DFT results

SevenNet-0 (machine-learned potential) gives a neutral Mg-on-Sn antisite (5-fold site) in Sr2Mg4Sn3Bi (P-4m2) (30-atom cell, from the pure elements) a formation enthalpy of 1.7 eV.
r²SCAN+rVV10 predicts that a neutral oxygen monovacancy (VO) in Pb3TeO4I2 (C2) (30-atom supercell, referenced to the pure elements) has a formation enthalpy of 3.2 eV.